Computed values

According to r2SCAN+rVV10, adsorbed TaCl5 on the hydroxylated (001) surface of monoclinic HfO2, with 7.6 bridging OH groups per nm² (coverage 0.95 per nm², intact) has a min. d(Cl–Hf), adsorbate Cl to surface Hf of 2.63 Å, a min. d(Ta–O), adsorbate Ta to surface O of 1.96 Å, a shortest H···Cl hydrogen-bond distance (surface O-H donor) of 2.08 Å and a largest change in Ta-Cl bond length on adsorption of 0.367 Å.